DFT results

We ran DFT (PBE) on Y2Al3In3N8 [Cmm2] and found that its hole effective mass (harmonic mean over directions) is 1.516 m0, its shear modulus (VRH average) is 45.67 GPa, its isotropic Young's modulus in the Voigt–Reuss–Hill (VRH) scheme is 123.2 GPa and its highest Γ-point phonon frequency of the simulation cell is 659.3 cm-1.

When ilmenite-type calcium tin oxide is calculated with r2SCAN+rVV10 (remark: doubtful), the hole effective mass (harmonic mean over directions) is 2.228 m0.

We ran rev-vdW-DF2 on orthorhombic germanium monoselenide (remark: doubtful) and found that its hole effective mass (harmonic mean over directions) is 0.333 m0.

We ran optB88-vdW on a 2D sheet of Sn4HfS10 [C2/m] (2-layer) (remark: doubtful: the k-mesh, or the interpolation on it, may be too coarse) and found that its hole effective mass (harmonic mean over directions) is 2.098 m0.